DFT results

Calculations on ordered Ge$_{0.8}$Sn$_{0.2}$ (I$\bar{4}$m2) with revTPSS (remark: doubtful) yield a DOS within ~0.2 eV of E$_{F}$ of 0.046 states/eV per atom.
Calculations on ordered Zr$_{0.5}$Ti$_{0.5}$Si (Pmc2$_{1}$) (-0.5% strain applied along the [001] axis) with PBEsol yield a DOS within ~0.2 eV of E$_{F}$ of 0.290 states/eV per atom, an energy relative to the unstrained structure of 0.237 meV/atom and a uniaxial stress (tension positive) of -0.888 GPa.
Calculations on Pb$_{5}$C$_{4}$Ge (P3m1) with PBEsol yield a DOS within ~0.2 eV of E$_{F}$ of 0.221 states/eV per atom.
Calculations on FePdPtNi (Pmmm) (with the lattice vectors of FeCoPtNi) with revPBE yield a DOS within ~0.2 eV of E$_{F}$ of 0.837 states/eV per atom, a mean carrier speed at the Fermi energy of 3.298 10⁵ m/s, a spin polarization near the Fermi level of -55.73 % and a max. atomic spin moment m$_{s}$ of 3.065 μ_B.
With r²SCAN, we obtain for Li$_{4}$CoZnIn$_{2}$ (R3m) (ε$_{biax}$ = -0.8% in the (10$\bar{1}$0) plane) a DOS within ~0.2 eV of E$_{F}$ of 0.420 states/eV per atom.
With PBEsol, we obtain for CdAgCu (Imma) ((010) biaxial strain, ε$_{∥}$ = +2%, ε$_{⊥}$ = 0) a DOS within ~0.2 eV of E$_{F}$ of 0.352 states/eV per atom, an energy relative to the unstrained structure of 8.242 meV/atom and a mean biaxial stress (tension positive) of 3.985 GPa.
With MS2, we obtain for Cd$_{2}$Bi$_{2}$Te$_{5}$ (P$\bar{3}$m1) (remark: doubtful) a DOS within ~0.2 eV of E$_{F}$ of 0.087 states/eV per atom.
With LAK, we obtain for WOS (Cmmm) a DOS within ~0.2 eV of E$_{F}$ of 0.335 states/eV per atom.
With LAK, we obtain for L12 ScAl$_{3}$ (Pm$\bar{3}$m) a DOS within ~0.2 eV of E$_{F}$ of 0.272 states/eV per atom.
With PBE, we obtain for TaWO$_{4}$ (Cmmm) (ε$_{biax}$ = +1% in the (001) plane) a DOS within ~0.2 eV of E$_{F}$ of 0.441 states/eV per atom, an energy relative to the unstrained structure of 3.751 meV/atom and a mean biaxial stress (tension positive) of 5.343 GPa.
Calculations on SMoO6 (P4/mmm) (at 5 GPa) with PBE+U yield a DOS within ~0.2 eV of E$_{F}$ of 0.385 states/eV per atom.
Calculations on Mg$_{4}$Ag$_{3}$Au (Im$\bar{3}$m) (ε$_{biax}$ = -2.25% in the (001) plane) with PBEsol yield a DOS within ~0.2 eV of E$_{F}$ of 0.279 states/eV per atom and a mean biaxial stress (tension positive) of -1.437 GPa.
With LDA, we obtain for IrCo$_{2}$PtSi$_{4}$ (Pm) a DOS within ~0.2 eV of E$_{F}$ of 0.290 states/eV per atom.
With LDA, we obtain for Pt2Cu3Al3 (P-6m2) a DOS within ~0.2 eV of E$_{F}$ of 0.431 states/eV per atom.
With LDA, we obtain for ZrTi$_{3}$NbN$_{5}$ (I4mm) (ε$_{biax}$ = +1.5% in the (001) plane) a DOS within ~0.2 eV of E$_{F}$ of 0.447 states/eV per atom.
With PBE, we obtain for Li6CSe (P-6m2) a DOS within ~0.2 eV of E$_{F}$ of 0.100 states/eV per atom.
Calculations on MgPb (P6$_{3}$/mmc) (with the lattice vectors of PtPb) with r²SCAN yield a DOS within ~0.2 eV of E$_{F}$ of 0.410 states/eV per atom and a mean carrier speed at the Fermi energy of 8.879 10⁵ m/s.
With PBEsol, we obtain for TiHfCN (R3m) (+3.6% strain applied along the [1$\bar{1}$00] axis) a DOS within ~0.2 eV of E$_{F}$ of 0.311 states/eV per atom and a mean carrier speed at the Fermi energy of 6.315 10⁵ m/s.
Calculations on IrRhCu$_{6}$ (P$\bar{6}$m2) (at 12 gigapascals) with r²SCAN yield a DOS within ~0.2 eV of E$_{F}$ of 0.787 states/eV per atom.
Calculations on FeCo$_{7}$ (Cmm2) (under uniaxial strain of +2% in the [010] direction, other dimensions fixed) with PBE yield a DOS within ~0.2 eV of E$_{F}$ of 0.918 states/eV per atom, a spin polarization near the Fermi level of -67.84 %, a max. atomic spin moment m$_{s}$ of 2.589 μ_B, an energy relative to the unstrained structure of 4.884 meV/atom and a uniaxial stress (tension positive) of 7.068 GPa.
Calculations on LuYOsAg (F$\bar{4}$3m) with PBEsol+SOC yield a DOS within ~0.2 eV of E$_{F}$ of 0.530 states/eV per atom and a mean carrier speed at the Fermi energy of 5.622 10⁵ m/s.
Calculations on ScGaAl$_{2}$As$_{4}$ (I4/mmm) (with the lattice vectors of ScInAl$_{2}$As$_{4}$) with PBEsol yield a DOS within ~0.2 eV of E$_{F}$ of 0.442 states/eV per atom.
Calculations on Co$_{3}$NiAl$_{2}$ (Amm2) with PBE yield a DOS within ~0.2 eV of E$_{F}$ of 0.883 states/eV per atom, a spin polarization near the Fermi level of -60.50 % and a max. atomic spin moment m$_{s}$ of 1.587 μ_B.
With PBE, we obtain for MnBO$_{3}$ (R$\bar{3}$c) a DOS within ~0.2 eV of E$_{F}$ of 0.244 states/eV per atom, a spin polarization near the Fermi level of 100 % and a max. atomic spin moment m$_{s}$ of 3.772 μ_B.